Calculated properties

Formula  Symmetry  Theory  Longest distance from Nd to its first shell of neighbours [Å]
NdNi4Cu  Cmmm  DFT-PBEsol  3.138